TASK gives missing O atom near the interface of amorphous HfO₂ with amorphous InGaZn₄O₇ (3-coordinated site (all Hf) in amorphous HfO₂, 3.7 Å away from interface 1) (remark: one site in one model; shallow levels aren't counted; the defect moves or rebonds away from this site; a lower structure may be missing) a stable charge across the gap of amorphous InGaZn4O7 of 2 e.
HSE06 predicts that oxygen-vacancy–fluorine complex near the interface of an amorphous Al₂O₃ film on amorphous InGaZn₄O₇ (within non-crystalline Al₂O₃, 0.2 Å from interface no. 1) (remark: one site in one model; shallow levels aren't counted) has a stable charge across the gap of amorphous InGaZn4O7 of 1 e.